Simulation summary

Task: estimate the r2SCAN+rVV10 result for the reaction OH* + nPrCOOH → C4H7O2* + H2O (nPrCOOH = butanoic acid) on OH-terminated amorphous Al$_{2}$O$_{3}$ (7.2 OH nm⁻²) (in-plane cell area 1.11 nm²) (remark: one patch of a glass that a learned potential made; other bonds change too; the slab has a lower form).
Answer: length of the new Al-O bond in the product 1.81 Å

Q: What does r2SCAN+rVV10 give for the reaction O-H* + AlHMe2 → O-AlMe2* + H2 (AlHMe2 = hydridodimethylaluminium) on methylated amorphous SiO2 (a model of SiOCH), with 2.8 Si-CH3 and 1.4 OH per nm² (1.45 nm² cell) (remark: one patch of a glass that a learned potential made; the slab may have a lower form)?
A: The length of the new Al-O bond in the product is 1.71 Å.